Computed values

| crystal | functional | shortest Re-Re distance [Å] |
|---|---|---|
| hcp-Re (21-31) twin GB | r2SCAN meta-GGA | 2.50 |